Simulation summary

| Compound | System | Theory | Remark | Result |
|---|---|---|---|---|
| outward diffusion of S at the stepped Ir(211) surface | 1.4 S atoms/nm², from its most stable site up to 2.15 Å deep to that on the surface | RPBE on rescaled rev-vdW-DF2 geometries | not checked against measurements; a host atom moved far off its site; the saddle leads to a state with a displaced host atom | energy barrier for the entire pathway, neglecting zero-point vibrational energy 0.15 eV |
| Ta(110) + 4.9 Cl nm⁻² (terrace) | etch step *TaOCl + *Cl → TaOCl2(g) (the Ta is an adatom, and takes Cl from the terrace), in-plane supercell area: 1.23 nm2 | rev-vdW-DF2//r²SCAN+rVV10 | not checked against measurements; the open-shell product is less sure | overall energy barrier, desorption included (largest energy rise from any state to any later state) 4.78 eV |
| outward hopping of N atoms at the RuAl(110) surface with Al/Ru termination | N overlayer of areal density 5.3 nm⁻² (4 atoms per cell), most weakly held atom rising from its optimal site 2.15 to 4.3 Å beneath the surface to its optimal site no more than 2.15 Å beneath it, remainder left adsorbed | r²SCAN+rVV10 on rescaled rev-vdW-DF2 geometries | not checked against measurements; the slab may have a lower magnetic state | energy barrier for the entire pathway, neglecting zero-point vibrational energy 2.19 eV |
| outward hopping of N atoms at the TiSi(210) surface with Si/Ti termination | axes b < c < a, 1.0 N atoms/nm², from its most stable site up to 2.15 Å deep to that on the surface | rev-vdW-DF2 | not checked against measurements; a lower route may have been missed | energy barrier for the entire pathway, neglecting zero-point vibrational energy 0.68 eV; ZPE correction to E_a -0.03 eV; frequency factor at 300 °C 8.5e+12 s⁻¹ |
| ZrO₂(1̄11) (monoclinic phase, bare surface) | etch step *OH + *OH → *O + H2O(g) (H2O forming from OH and a neighbouring OH; once the site has reacted with 2 HCl), in-plane supercell area: 1.33 nm2 | HSE06-D3(BJ)//r²SCAN+rVV10 | not checked against measurements; a better way to the gas may need less; the initial surface may have a lower form | overall energy barrier, desorption included (largest energy rise from any state to any later state) 2.88 eV |
| (101) face of α-cristobalite (SiO₂) bearing 4.9 single silanols (≡Si–OH) per square nanometre | reaction O-H* + InMe2(dmp) → O-InMe(dmp)* + CH4 (first ligand exchange; dmp = 3-dimethylaminopropyl), computational cell spanning 1.63 nm^2 | HSE06-D3(BJ)//r²SCAN+rVV10 with a ωB97M-V cluster correction | r2SCAN+rVV10 missed its lab check on barriers; includes a rearrangement after desorption | overall activation energy (maximum energy increase from any state to any later state, including desorption) 0.85 eV |
| outward diffusion of H at the Al-terminated NiAl(100) surface | 1.5 H atoms/nm², from its most stable site up to 2.15 Å deep to that on the surface | RPBE on rescaled rev-vdW-DF2 geometries | not checked against measurements | energy barrier for the entire pathway, neglecting zero-point vibrational energy 0.11 eV |
| outward hopping of O atoms at the Ti₅Si₃(0001) surface with Si/Ti termination | O overlayer of areal density 4.2 nm⁻² (2 atoms per cell), most weakly held atom rising from its optimal site 2.15 to 4.3 Å beneath the surface to its optimal site no more than 2.15 Å beneath it, remainder left adsorbed | rev-vdW-DF2 | not checked against measurements; run without spin, though it may be magnetic | energy barrier for the entire pathway, neglecting zero-point vibrational energy 3.01 eV; ZPE correction to E_a -0.01 eV; frequency factor at 300 °C 5.7e+12 s⁻¹ |
| hydroxyl-covered α-Al₂O₃(0001) surface bearing 15.3 bridging OH groups nm⁻² | reaction O-H* + SiMe3(OEt) → O-SiMe3* + EtOH (first ligand exchange), 1.37 nm² simulation cell | r²SCAN+rVV10 | this method missed its lab check on barriers; the path ends above the lowest product, and the step's own rise may be far lower | overall activation energy, largest rise from any state to a later one, with desorption included 2.41 eV |
| inward diffusion of N at the Mo(111) surface | the most weakly bound atom of an adsorbed layer of 5.8 N atoms/nm² (3 per cell), with the others left on the surface, from its most stable site on the surface to that up to 2.15 Å deep | RPBE on rescaled rev-vdW-DF2 geometries | not checked against measurements | energy barrier for the entire pathway, neglecting zero-point vibrational energy 2.57 eV |
| inward diffusion of F at the Si-terminated PtSi(011) surface | axes b < a < c, the most weakly bound atom of an adsorbed layer of 5.1 F atoms/nm² (4 per cell), with the others left on the surface, from its most stable site up to 2.37 Å deep to that 2.37 to 4.73 Å deep | RPBE on rescaled rev-vdW-DF2 geometries | not checked against measurements | energy barrier for the entire pathway, neglecting zero-point vibrational energy 1.87 eV |
| hydroxylated monoclinic HfO₂(1̄11) with 2.3 terminal and 2.3 bridging OH/nm² | reaction O-H* + Mn(EtCp)2 → O-Mn(EtCp)* + EtCpH (first ligand exchange), 1.31 nm² simulation cell | rev-vdW-DF2//r²SCAN+rVV10 | r2SCAN+rVV10 missed its lab check on barriers; a lower path may exist | overall activation energy, largest rise from any state to a later one, with desorption included 0.50 eV |